| Formula | Case | Theory | Remark | net Pt loading per cycle at T = 100 °C [atoms/nm²] |
|---|---|---|---|---|
| thermal Pt ALD on Pt(111) (Pt(CH₃)₂(COD)/purge/O₃/purge) | doses: 10 Pa for 2 s then 100 Pa for 10 s, with 5 s purges, cod: 1,5-cyclooctadiene | a mean-field microkinetic model on optB88-vdW//rev-vdW-DF2 (worse than guessing on published processes) | this model missed its lab check; depends on steps whose barriers are unknown; the precursor already loosens a ligand as it lands; the model has no sink for the precursor's carbon, so any that stays limits growth; saturation is unsure, as dense layers rebuild the surface; no growth of Pt, with solid PtO2 favoured; that may be false, as this functional puts deposition too far uphill | 0.00 |